Calculated properties

[MACE-MPA-0 (machine-learned potential)] TlCl (Fm-3m), (001) surface, 19.0 Å film: surface energy per unit area = 0.09 J/m²
[SevenNet-0 (machine-learned potential)] tetragonal antiperovskite Cr₃NAs, (100) surface, t_film = 10.5 Å: surface energy per unit area = 1.51 J/m²